{"compound": "NiPdCu2In2", "space_group": "P-6m2, no. 187", "method": "PET-OMat-S (machine-learned potential)", "lowest optical phonon frequency at Γ (imaginary shown as negative) [cm-1]": -43.59}
{"compound": "alpha-sodium hydroxide", "system": "-4.5% strain applied along the [010] axis", "method": "DFT (PBE)", "theoretical lowest direct band-gap energy E_dir [eV]": 3.001}
{"compound": "beta-quartz silica", "system": "uniaxial strain ∥ [1-100]: +1.5%, transverse dimensions constant", "lab value": "unstrained SiO2 (phase not stated): band gap = 9.0 eV (300 K)", "method": "WC", "theoretical band-gap energy [eV]": 6.07}
{"compound": "MgFeO3", "space_group": "R-3, no. 148", "method": "HSEsol", "maximum site-projected spin moment [μB]": 2.044}
{"compound": "manganese chromite (MnCr2O4)", "space_group": "I41md, no. 109", "system": "biaxially strained by +3% in the (100) plane", "lab value": "unstrained MnCr2O4 (spinel, Fd-3m): saturation moment per atom = 0.166 μB (0 K)", "method": "r2SCAN meta-GGA", "net magnetization [μB per atom]": 0.00}
{"compound": "InGa2As3", "space_group": "P3m1, no. 156", "method": "PET-OMat-S+D3(BJ) (machine-learned potential)", "Hill shear modulus [GPa]": 30.79, "Hill-averaged Young's modulus [GPa]": 78.93, "C11 [GPa]": 105.0, "C12 [GPa]": 38.49, "C13 [GPa]": 33.30, "C33 [GPa]": 122.8}
{"compound": "NaTmO2", "space_group": "I41/amd, no. 141", "system": "biaxially strained by +3% in the (001) plane", "method": "DFT (PBE)", "net magnetization [μB per atom]": 0.50}
{"compound": "MgZnSi2O6", "space_group": "R3, no. 146", "method": "DFT (PBE)", "remark": "doubtful: it includes the strain energy of another functional's geometry", "ΔEf [eV atom⁻¹]": -2.36}
{"compound": "Ca4ZrO6", "space_group": "R-3c, no. 167", "method": "SevenNet-l3i5 (machine-learned potential)", "ΔEf [eV atom⁻¹]": -2.97}
{"compound": "Sr2AsVO6", "space_group": "P4/mmm, no. 123", "method": "DFT (PBEsol)", "density [g/cm³]": 5.684, "mean distance to the closest neighbouring atom [Å]": 2.090, "unit-cell edge length a [Å]": 3.851, "c-axis length [Å]": 7.821, "⟨dNN⟩ (As site, 6-fold coordination) [Å]": 1.937}
{"compound": "strontium digallide (SrGa2)", "space_group": "P6/mmm, no. 191", "system": "-0.8% strain applied along the [1-100] axis", "method": "DFT (PBE)", "N(E) within ~0.2 eV of EF [states/eV per atom]": 0.435, "avg. Fermi velocity vF [10⁵ m/s]": 5.595}
{"compound": "L12 Cu3Pt", "method": "r2SCAN meta-GGA", "remark": "doubtful", "avg. Fermi velocity vF [10⁵ m/s]": 6.544}
{"compound": "TiNbN2", "space_group": "P4/mmm, no. 123", "system": "-0.8% strain applied along the [001] axis", "method": "MACE-MPA-0 (machine-learned potential)", "elastic strain energy [meV/atom]": 1.134, "σ (uniaxial, tension positive) [GPa]": -4.489}
{"compound": "Co3Ni2Si10", "space_group": "C2/m, no. 12", "system": "+2.25% [010]/[001] shear strain", "method": "DFT (PBE)", "theoretical band-gap energy [eV]": 0.00}
{"compound": "Mn5CrO8", "space_group": "P1", "method": "PBE+U", "maximum site-projected spin moment [μB]": 4.560}
{"compound": "Ag6ZnSi", "space_group": "Pmm2", "system": "+2.25% biaxial strain in the (001) plane", "method": "PBE+D3(BJ)", "N(E) within ~0.2 eV of EF [states/eV per atom]": 0.258}